According to r2SCAN, for the best-conducting or the mean polarisation, Zr3SiC (space group Cmcm) (remark: above a zero of ε1 at 1.30 eV that is too damped to count) has a lowest plasmon energy (best-conducting or mean polarization) of 17.84 eV.
According to r2SCAN, for the best-conducting or the mean polarisation, full-Heusler MnPd2Ge (remark: above a zero of ε1 at 2.32 eV that is too damped to count) has a lowest plasmon energy (best-conducting or mean polarization) of 13.33 eV.
According to r2SCAN, for the best-conducting or the mean polarisation, Y2AuAl (space group Fm-3m) (remark: above a zero of ε1 at 1.13 eV that is too damped to count) has a lowest plasmon energy (best-conducting or mean polarization) of 12.00 eV.
According to r2SCAN+rVV10, for the best-conducting or the mean polarisation, V4TaH4 (space group I4/m, #87) (remark: above a zero of ε1 at 0.82 eV that is too damped to count) has a lowest plasmon energy (best-conducting or mean polarization) of 22.66 eV.